When the reaction Cu(CF3C(O)CC(CF3)O)(vtms)* → Cu(vtms)* + CF3C(O)CC(CF3)O* on Al/Cu-terminated θ-CuAl2(101) (vtms: vinyltrimethylsilane, SiC5H12) is calculated with harmonic transition-state theory on RPBE//rev-vdW-DF2 (remark: the saddle has no imaginary mode on a rigid slab), the log10 of the reverse rate constant in s⁻¹ at 300 °C, per site at unit coverages is 10.3. When the reaction AlCpI* → AlI* + (Cp)* on Al/Cu-terminated η2-CuAl(001) (axes b < c < a) is calculated with harmonic transition-state theory on optB88-vdW//rev-vdW-DF2 (remark: the same calculation in rev-vdW-DF2 missed its lab check on barriers; the saddle has no imaginary mode on a rigid slab), the log10 of the reverse rate constant in s⁻¹ at 300 °C, per site at unit coverages is 7.3.